Computed values

TASK gives CoCrTe<sub>2</sub>Br<sub>2</sub> [P-1] a magnetic moment per atom of 0.75 Bohr magnetons per atom.
SCAN+rVV10 gives the (10-10) MnSe surface [P6<sub>3</sub>mc] (10.8 Å slab) (remark: not the ground state) a magnetic moment per atom of 2.50 Bohr magnetons per atom.
hybrid DFT (HSE06) predicts that AlGdF<sub>6</sub> [Fm-3m] has a magnetic moment per atom of 0.88 Bohr magnetons per atom.
DFT (r2SCAN) gives SnFe<sub>2</sub>Ba<sub>3</sub>O<sub>9</sub> [P-3m1] a magnetic moment per atom of 0.53 Bohr magnetons per atom.
HISS predicts that the (10-10) InPt<sub>2</sub>Gd surface [P6<sub>3</sub>/mmc] (7.9 Å slab) has a magnetic moment per atom of 1.85 Bohr magnetons per atom.
DFT (r2SCAN) gives Mn2Fe3Ge3 [R-3m] a magnetic moment per atom of 1.51 Bohr magnetons per atom.
DFT (r2SCAN) gives SnTmMg [I4/mmm] a magnetic moment per atom of 0.52 Bohr magnetons per atom.
DFT (r2SCAN) predicts that the (010) surface of CaIrO4 [P21/c] (10.3 Å film) (remark: doubtful) has a magnetic moment per atom of 0.32 Bohr magnetons per atom.
HISS predicts that the (1 0 0) surface plane of KH₂NiPO₅ [#31] (8.3 Å thin film) has a magnetic moment per atom of 0.20 Bohr magnetons per atom.
hybrid DFT (HSE06) gives the (10-10) AlFe<sub>3</sub>Y<sub>2</sub> surface [P6<sub>3</sub>/mmc] (8.9 Å slab) a magnetic moment per atom of 1.29 Bohr magnetons per atom.
DFT-PBEsol gives a (100) film of SrScSn (about 7 Å thick (on the ordered crystal's own axes), with Mn for the outermost Sc) a magnetic moment per atom of 0.89 Bohr magnetons per atom.
DFT-PBEsol predicts that a (10-11) film of VSn (about 8 Å thick, with In for the outermost Sn) has a magnetic moment per atom of 0.05 Bohr magnetons per atom.
DFT-PBEsol predicts that a (10-11)-cut slab of NiFe<sub>4</sub> (film thickness ~8 Å, {733}-oriented with respect to the parent cubic axes, Cu in place of the outermost Fe) has a magnetic moment per atom of 1.87 Bohr magnetons per atom.
DFT-PBEsol predicts that Ru<sub>2</sub>BaO<sub>8</sub> [C2/m] has a magnetic moment per atom of 0.18 Bohr magnetons per atom.
DFT-PBEsol predicts that the (100) CoSmSb<sub>2</sub> surface [P4/nmm] (4.3 Å slab) has a magnetic moment per atom of 1.29 Bohr magnetons per atom.
PBEsol+SOC gives Co<sub>3</sub>Fe<sub>2</sub>Mn<sub>3</sub> [Pmm2] (remark: doubtful) a magnetic moment per atom of 0.17 Bohr magnetons per atom.
DFT-PBEsol predicts that the (11-20) InIr<sub>2</sub>O<sub>6</sub> surface [P-31m] (7.7 Å slab) (remark: doubtful: the cells may differ in a second way, such as a distortion that only some of them made, so their differences needn't come from the stated change) has a magnetic moment per atom of 0.00 Bohr magnetons per atom.
HISS gives the (100) PuOCl surface [P4/nmm] (3.9 Å slab) a magnetic moment per atom of 1.67 Bohr magnetons per atom.
DFT (r2SCAN) gives β-Co<sub>2</sub>As<sub>2</sub>O<sub>7</sub> a magnetic moment per atom of 0.55 Bohr magnetons per atom.
N12 gives the (001) AlNi<sub>2</sub>Pt<sub>6</sub> surface [C2/m] (7.7 Å slab) a magnetic moment per atom of 0.00 Bohr magnetons per atom.
DFT-PBEsol gives the (11-20) surface of Mn2Fe2Co [R3m] (3.6 Å film) (remark: doubtful) a magnetic moment per atom of 1.08 Bohr magnetons per atom.
DFT (LDA) predicts that the (110) Ni<sub>4</sub>PdFe surface [C2/m] (9.6 Å slab) has a magnetic moment per atom of 0.96 Bohr magnetons per atom.
HSE03 gives the (10-10) surface of NbCrP [P-62m] (5.5 Å film) a magnetic moment per atom of 0.57 Bohr magnetons per atom.
hybrid DFT (HSE06) gives the (100) Pt<sub>3</sub>CoFe<sub>4</sub> surface [I4/mmm] (7.5 Å slab) (remark: doubtful: the cells may be in different spin or electronic states, so their differences needn't come from the stated change) a magnetic moment per atom of 2.03 Bohr magnetons per atom.
DFT (r2SCAN) gives the (11-20) HgMnTe<sub>2</sub> surface [R-3m] (5.7 Å slab) a magnetic moment per atom of 0.84 Bohr magnetons per atom.
DFT-PBEsol predicts that the (101) surface of CeRuAsO [P4/nmm] (10.8 Å film) has a magnetic moment per atom of 0.16 Bohr magnetons per atom.
v2-sregTM gives a nanosheet of SnMnSe<sub>4</sub> [C2/m] (1 monolayer) a magnetic moment per atom of 0.49 Bohr magnetons per atom.
r2SCAN+rVV10 gives a sheet of MnNi2S6 [C2/m] (2 layers) a magnetic moment per atom of 0.33 Bohr magnetons per atom.
hybrid DFT (HSE06) gives a (11-20)-cut slab of VCrRbCl<sub>6</sub> (ca. 9 Å thick, outermost chlorine exchanged for bromine) a magnetic moment per atom of 0.67 Bohr magnetons per atom.
DFT-PBEsol predicts that the (11-20) NiPdFeMn surface [P3m1] (5.1 Å slab) has a magnetic moment per atom of 1.26 Bohr magnetons per atom.
PBEsol+SOC gives Cu<sub>2</sub>NiPd [R-3m] a magnetic moment per atom of 0.01 Bohr magnetons per atom.
hybrid DFT (HSE06) gives a (100) film of Fe2O3 (about 10 Å thick, with Al for the outermost Fe) a magnetic moment per atom of 0.27 Bohr magnetons per atom.